First-principles data

| Formula | Space group | System | Theory | Computed band gap [eV] |
|---|---|---|---|---|
| AlB5N6 | P31m | - | HSE06@PBE | 6.5 |
| rhombohedral Sn2C3 | R3m, No. 160 | - | vdW-DF | 0.0 |
| Ti2ZrS3Se3 | P3m1 | +3% uniaxial strain along [1-100] | rev-vdW-DF2 | 0.0 |
| monoclinic Hf5SnN6 | C2/m, No. 12 | - | DFT (LDA) | 0.0 |